DFT results

compound  functional  remark  result
CH$_{3}$CNCH$_{3}$(ads) → CH$_{3}$NCCH$_{2}$(ads) + H(ads) on the Ru(10$\bar{1}$1) surface  harmonic transition-state theory on rev-vdW-DF2  this method missed its lab check on barriers  base-10 logarithm of the forward reaction rate constant in s⁻¹ at 200 °C 9.5; base-10 logarithm of the forward reaction rate constant in s⁻¹ at 300 °C 10.1; base-10 logarithm of the forward reaction rate constant in s⁻¹ at 400 °C 10.5; 300 °C reverse rate constant per site at unit coverages, log10(k/s⁻¹) 6.8
the reaction C6H6* + O* → cyclo[CCHCHCHCHCH]* + OH* on Mo(111)  harmonic transition-state theory on optB88-vdW//rev-vdW-DF2  the same calculation in rev-vdW-DF2 missed its lab check on barriers  log10 of the forward rate constant in s⁻¹ at 200 °C, per site at unit coverages 0.5; log10 of the forward rate constant in s⁻¹ at 300 °C, per site at unit coverages 2.7; log10 of the forward rate constant in s⁻¹ at 400 °C, per site at unit coverages 4.2; 300 °C reverse rate constant per site at unit coverages, log10(k/s⁻¹) 8.8